Computed values

According to GLLB-SC, NbAlBa2O6 (Fm-3m) (ε_[111] = +1.2%, uniaxial) has a calculated Eg of 5.33 eV. According to r²SCAN, CdGaSbS (R3m) (-1.6% biaxial strain in the (11-20) plane) has a mean atomic volume of 26.6 A^3/atom. At the TPSS level, Ca2SrBaGe2 (Pmn21) (remark: doubtful: it includes the strain energy of another functional's geometry) shows a heat of formation of -0.66 eV per atom. According to r²SCAN, CoSi (Pnma) (ε_[010] = -0.5%, uniaxial) has a density of states within about 0.2 eV of the Fermi energy of 0.486 states/eV per atom.